Computed values

| Compound | Symmetry | Theory | Remark | Formation energy [eV/atom] | measured |
|---|---|---|---|---|---|
| orthorhombic Ru-Mo-Al compound RuMo₂Al | Ama2 | DFT (r2SCAN) | - | -0.23 | - |
| hexagonal zirconium niobium carbide ZrNbC | P-62m | LAK | doubtful: it includes the strain energy of another functional's geometry | -0.07 | - |
| triclinic scandium indium gold oxide ScIn₂AuO₆ | P-1 | DFT-PBEsol | - | -1.72 | - |
| tetragonal Zr-Ti-Ag compound Zr₂TiAg | P4₂/mmc | DFT (r2SCAN) | - | 0.04 | - |
| tetragonal Mg-La-Ag compound Mg₄LaAg | P4/mmm | hybrid DFT (HSE06) | - | -0.12 | - |
| trigonal Ti₃S₂Se₄ | P-3m1 | rVV10 | - | -1.20 | - |
| rhombohedral Sn₂SeTe | R-3m | DFT (r2SCAN) | - | -0.33 | - |
| tetragonal calcium osmium oxide CaOsO₄ | I4₁/a | DFT-PBEsol | doubtful: two programs disagree under PBEsol | -1.70 | - |
| tetragonal zirconium ruthenium silicide ZrRu₂Si₂ | I4/mmm | DFT-PBEsol | - | -0.81 | - |
| Hf3PtS7Te | R3m | MACE-MPA-0 (machine-learned potential) | - | -1.08 | - |
| tetragonal titanium aluminide | P4/mmm | rev-vdW-DF2 | doubtful: it includes the strain energy of another functional's geometry | -0.11 | TiAl (L10 (γ), P4/mmm): formation enthalpy -75.3 kJ/mol (298 K) |
| tetragonal Ag₂HgSiTe₄ | I-42m | SevenNet-l3i5 (machine-learned potential) | - | -0.14 | - |
| trigonal Cd₃SeTe₂ | P3m1 | OFR2 | - | -0.53 | - |
| orthorhombic Nb-V-W compound NbVW | Imma | PET-MAD-S 1.6 (machine-learned potential) | - | -0.03 | - |
| cubic zirconium silicide ZrSi₇ | Fm-3m | hybrid DFT (HSE06) | - | 0.26 | - |
| orthorhombic Ga₃AlAs₃N | Pmm2 | PET-OMat-S (machine-learned potential) | - | -0.32 | - |